DFT results

Zn₈Se₄Te₃S [R3m, no. 160] by AM05 (remark: doubtful: it includes the strain energy of another functional's geometry) → ΔH_mix relative to Zn₂SeTe (R3m) and Zn₂SeS (R3m) 10.93 meV atom⁻¹